| Crystal | Case | Method | Remark | Result |
|---|---|---|---|---|
| MFM capacitor at V = 0 (film: Pca21 Hf0.5Zr0.5O2 (001), both electrodes: TiN (111) with Ti termination) | 8 cation planes thick, ordered alloy, rock-salt TiN strained to fit the film, abrupt single-domain model, polarization counted from cubic fluorite, with Al in place of the metal of the electrode's first plane at its top interface, polarized toward the top interface, planes counted from the interface that the polarization points away from | r²SCAN+rVV10 | not checked against measurements; the film became distorted at an interface | average cation Bader charge in cation layer 7 2.54 e; average cation Bader charge in cation layer 8 2.20 e |
| bottom Pt(111) / wurtzite Al0.67Sc0.33N (0001) / top W(110) capacitor at short circuit | 8 cation planes thick, ordered alloy with zigzag chains of the rarer cation, fcc Pt and bcc W strained to fit the film, abrupt single-domain model, polarized away from the top interface, planes counted from the interface that the polarization points away from | r²SCAN+rVV10 | not checked against measurements; an electrode reconstructed | average cation Bader charge in cation layer 7 2.22 e; average cation Bader charge in cation layer 8 2.18 e |
| MFM capacitor at 0 V (ferroelectric: tetragonal P4mm BaTiO3 (001), both electrodes: Pt (001)) | 17-cation-layer film ending in BaO, fcc Pt coherently strained to the film, sharp interfaces, monodomain, Ca substituted for every outermost cation at the top interface, polarization directed away from the top interface, plane 1 at the interface the polarization points away from | r²SCAN+rVV10 | not checked against measurements | average cation Bader charge in cation layer 7 1.56 e; average cation Bader charge in cation layer 8 2.28 e; average cation Bader charge in cation layer 9 1.56 e; average cation Bader charge in cation layer 10 2.28 e; average cation Bader charge in cation layer 11 1.56 e; average cation Bader charge in cation layer 12 2.28 e |
| short-circuited W(110)/Hf0.5Zr0.5O2(001)/W(110) capacitor with a polar Pca2_1 film | 8 cation planes thick, ordered alloy, bcc W strained to fit the film, abrupt single-domain model, polarization counted from cubic fluorite, with Nb in place of the metal of the electrode's first plane at its top interface, polarized away from the top interface, planes counted from the interface that the polarization points away from | r²SCAN+rVV10 | not checked against measurements | average cation Bader charge in cation layer 7 2.66 e; average cation Bader charge in cation layer 8 2.27 e |
| shorted capacitor of polar (Pca21) Hf0.5Zr0.5O2 (001) on Ti-ended TiN(111) and under Ta-ended TaN(111) | 8 cation planes thick, ordered alloy, rock-salt TiN and rock-salt TaN strained to fit the film, abrupt single-domain model, polarization counted from cubic fluorite, polarized toward the top interface, planes counted from the interface that the polarization points away from | r²SCAN+rVV10 | not checked against measurements | average cation Bader charge in cation layer 7 2.66 e; average cation Bader charge in cation layer 8 2.16 e |
| shorted capacitor of wurtzite Al0.67Sc0.33N (0001) on Pt(111) and under W-ended WN(0001) | 8 cation planes thick, ordered alloy with zigzag chains of the rarer cation, fcc Pt and NiAs-type WN strained to fit the film, abrupt single-domain model, polarized away from the top interface, planes counted from the interface that the polarization points away from | r²SCAN+rVV10 | not checked against measurements | average cation Bader charge in cation layer 7 2.23 e; average cation Bader charge in cation layer 8 2.18 e |
| a shorted capacitor of tetragonal (P4mm) BaTiO3 (001) between Al(001) electrodes | 16 cation planes thick, ending in TiO2 below and BaO above, fcc Al strained to fit the film, started as one domain, polarized toward the top interface, polarity named as it started, planes counted from the interface that the polarization points away from | r²SCAN+rVV10 | not checked against measurements; the film split into two opposed domains, so its polarization and field are only means; an electrode reconstructed | average cation Bader charge in cation layer 7 2.26 e; average cation Bader charge in cation layer 8 1.55 e; average cation Bader charge in cation layer 9 2.25 e; average cation Bader charge in cation layer 10 1.55 e; average cation Bader charge in cation layer 11 2.26 e; average cation Bader charge in cation layer 12 1.56 e |
| shorted capacitor of polar (Pca21) Hf0.5Zr0.5O2 (001) on Ti-ended TiN(111) and under RuAl(110) | 8 cation planes thick, ordered alloy, rock-salt TiN and CsCl-type RuAl strained to fit the film, abrupt single-domain model, polarization counted from cubic fluorite, polarized toward the top interface, planes counted from the interface that the polarization points away from | r²SCAN+rVV10 | not checked against measurements | average cation Bader charge in cation layer 7 2.66 e; average cation Bader charge in cation layer 8 2.33 e |